| crystal | system | method | remark | result |
|---|---|---|---|---|
| amorphous HfO$_2$ with 6.7 OH/nm² | tricarbonyl(trimethylenemethane)ruthenium adsorbed on a full inhibitor layer of aniline (bound by aniline + OH* → C6H6N* + H2O; 4.2 per nm²), less one molecule per cell,, 1.19 nm² of surface per supercell | transition-state theory on ωB97M-V//r2SCAN+rVV10 | not checked against measurements; one patch of a glass that a learned potential made; with estimated vibrations | 150 °C rate constant for desorption as the intact molecule, as log10(k/s⁻¹) 10.7; 250 °C rate constant for desorption as the intact molecule, as log10(k/s⁻¹) 12.0; 350 °C rate constant for desorption as the intact molecule, as log10(k/s⁻¹) 12.9 |
| bare ruthenium(0001) | tricarbonyl(1,3-cyclohexadiene)ruthenium adsorbed on a full inhibitor layer of ethanol (bound by EtOH → C2H5O* + ½ H2; 5.7 per nm²), less one molecule per cell,, 1.57 nm² of surface per supercell | transition-state theory on rev-vdW-DF2//r2SCAN+rVV10 | not checked against measurements; it binds more strongly between the inhibitors; with estimated vibrations | 150 °C rate constant for desorption as the intact molecule, as log10(k/s⁻¹) 12.2 |
| methylated amorphous SiO$_2$ with 2.8 × 10¹⁴ Si-CH$_3$/cm² and 1.4 × 10¹⁴ OH/cm² (SiOCH model) | tricarbonyl(2,3-dimethylbutadiene)ruthenium adsorbed on a full inhibitor layer of bis(dimethylamino)dimethylsilane (bound by SiMe2(NMe2)2 + H* → SiC4H12N* + C2H7N; 0.7 per nm²), 1.45 nm² of surface per supercell | transition-state theory on ωB97M-V//r2SCAN+rVV10 | not checked against measurements; one patch of a glass that a learned potential made; the slab may have a lower form; with estimated vibrations | 150 °C rate constant for desorption as the intact molecule, as log10(k/s⁻¹) 11.7; 250 °C rate constant for desorption as the intact molecule, as log10(k/s⁻¹) 13.0 |
| bare copper(111) | bis(ethylcyclopentadienyl)ruthenium adsorbed on a full inhibitor layer of butylphosphonic acid (bound by BuPO3H2 → PC4H10O3* + ½ H2; 5.4 per nm²), 1.48 nm² of surface per supercell | transition-state theory on r2SCAN+rVV10 | not checked against measurements; with estimated vibrations | 150 °C rate constant for desorption as the intact molecule, as log10(k/s⁻¹) 12.4 |
| clean TiN (100) facet | tetrakis(dimethylamido)molybdenum adsorbed on a full inhibitor layer of aniline (bound by aniline → C6H6N* + ½ H2; 4.5 per nm²), 1.78 nm² of surface per supercell | transition-state theory on optB88-vdW//r2SCAN+rVV10 | not checked against measurements; its electronic state is in doubt; with estimated vibrations | 150 °C rate constant for desorption as the intact molecule, as log10(k/s⁻¹) 9.6; 250 °C rate constant for desorption as the intact molecule, as log10(k/s⁻¹) 11.3; 350 °C rate constant for desorption as the intact molecule, as log10(k/s⁻¹) 12.5 |
| bare tungsten(110) | methoxo(methyl)bis(methylcyclopentadienyl)hafnium adsorbed on a full inhibitor layer of pyridine (bound by pyridine → C5H4N* + ½ H2; 4.7 per nm²), 1.48 nm² of surface per supercell | transition-state theory on r2SCAN+rVV10 | not checked against measurements; with estimated vibrations | 150 °C rate constant for desorption as the intact molecule, as log10(k/s⁻¹) 11.7 |
| amorphous Ta$_2$O$_5$ at 4.7 OH per nm² with surface O-MoO$_2$Cl* formed via O-H* + MoO$_2$Cl$_2$ → O-MoO$_2$Cl* + HCl | H2 adsorbed, 1.27 nm² of surface per supercell | transition-state theory on HSE06-D3(BJ)//r2SCAN+rVV10 | not checked against measurements; one patch of a glass that a learned potential made; the precursor's own reaction is doubtful; the reference surface relaxed to a lower form; the slab has a lower form | 150 °C rate constant for desorption as the intact molecule, as log10(k/s⁻¹) 12.7; 250 °C rate constant for desorption as the intact molecule, as log10(k/s⁻¹) 12.8; 350 °C rate constant for desorption as the intact molecule, as log10(k/s⁻¹) 12.8; 450 °C rate constant for desorption as the intact molecule, as log10(k/s⁻¹) 12.8 |
| wurtzite CoO(0001) with 5.7 bridging OH per nm² (a model of cobalt's native oxide) | bis(ethylcyclopentadienyl)ruthenium adsorbed on a full inhibitor layer of butanethiol (bound by BuSH + OH* → C4H9S* + H2O; 5.7 per nm²), less one molecule per cell,, 1.40 nm² cell | transition-state theory on optB88-vdW//r2SCAN+rVV10 | not checked against measurements; this method nearly closes the oxide's gap; with estimated vibrations | 150 °C rate constant for desorption as the intact molecule, as log10(k/s⁻¹) 10.0; 250 °C rate constant for desorption as the intact molecule, as log10(k/s⁻¹) 11.6; 350 °C rate constant for desorption as the intact molecule, as log10(k/s⁻¹) 12.6 |
| Si(100)-2×1:H, with a single H on every dimer atom | tetrakis(dimethylamido)hafnium adsorbed on a full inhibitor layer of butylphosphonic acid (bound by BuPO3H2 + H* → PC4H10O3* + H2; 5.1 per nm²), less one molecule per cell,, 1.18 nm² of surface per supercell | transition-state theory on r2SCAN+rVV10 | not checked against measurements; with estimated vibrations | 150 °C rate constant for desorption as the intact molecule, as log10(k/s⁻¹) 12.4 |
| bare molybdenum(110) | tricarbonyl(trimethylenemethane)ruthenium adsorbed on a full inhibitor layer of 3-hexyne (bound by hexyne → C6H9* + ½ H2; 3.3 per nm²), 1.54 nm² of surface per supercell | transition-state theory on optB88-vdW//r2SCAN+rVV10 | not checked against measurements; with estimated vibrations | 150 °C rate constant for desorption as the intact molecule, as log10(k/s⁻¹) 11.5; 250 °C rate constant for desorption as the intact molecule, as log10(k/s⁻¹) 12.7 |
| amorphous Si3N4 with 4.3 NH2 and 4.3 NH per nm², carrying the product of Ru(dmbd)(CO)3 → Ru(dmbd)(CO)2* + CO | H2 adsorbed, 1.16 nm² of surface per supercell | transition-state theory on HSE06-D3(BJ)//r2SCAN+rVV10 | not checked against measurements; one patch of a glass that a learned potential made; the slab has a lower form | 350 °C rate constant for desorption as the intact molecule, as log10(k/s⁻¹) 13.1; 450 °C rate constant for desorption as the intact molecule, as log10(k/s⁻¹) 13.0 |
| amorphous Al$_2$O$_3$ with 7.2 OH/nm² | tetrakis(dimethylamido)hafnium adsorbed on a full inhibitor layer of butylphosphonic acid (bound by BuPO3H2 + OH* → PC4H10O3* + H2O; 5.4 per nm²), 1.11 nm² of surface per supercell | transition-state theory on r2SCAN+rVV10 | not checked against measurements; one patch of a glass that a learned potential made; the reference layer relaxed to a lower form; the slab has a lower form; with estimated vibrations | 150 °C rate constant for desorption as the intact molecule, as log10(k/s⁻¹) 12.5 |
| bare C54-TiSi$_2$(001) slab | tricarbonyl(trimethylenemethane)ruthenium adsorbed on a full inhibitor layer of acetic acid (bound by AcOH → C2H3O2* + H*; 3.2 per nm²), less one molecule per cell,, 1.57 nm² of surface per supercell | transition-state theory on optB88-vdW//r2SCAN+rVV10 | not checked against measurements; its electronic state is in doubt; the slab has a lower form; with estimated vibrations | 150 °C rate constant for desorption as the intact molecule, as log10(k/s⁻¹) 10.6; 250 °C rate constant for desorption as the intact molecule, as log10(k/s⁻¹) 12.3 |
| Ge(100)-2×1:H, with a single H on every dimer atom | GeH4 adsorbed, 1.28 nm² of surface per supercell | transition-state theory on HSE06-D3(BJ)//r2SCAN+rVV10 | not checked against measurements | 150 °C rate constant for desorption as the intact molecule, as log10(k/s⁻¹) 11.5; 250 °C rate constant for desorption as the intact molecule, as log10(k/s⁻¹) 12.0; 350 °C rate constant for desorption as the intact molecule, as log10(k/s⁻¹) 12.3; 450 °C rate constant for desorption as the intact molecule, as log10(k/s⁻¹) 12.5 |